Simulation summary

Q: What does r2SCAN give for Y3Pt2 [R-3]?
A: The real permittivity ε′ at 633 nm is -4.1 and the ε_2 at 633 nm is 16.